Calculated properties

gas-phase reaction Ru(thd)2(CO)2 + NH3 → Ru(NH2)(thd)(CO)2 + Hthd, thd: 2,2,6,6-tetramethyl-3,5-heptanedionato; PBE0-D3(BJ) (remark: not checked against measurements); enthalpy change of the reaction at 298 K: 132.8 kJ mol⁻¹; ΔS of reaction at T = 298 K and p = 1 bar: 68 J/(mol K)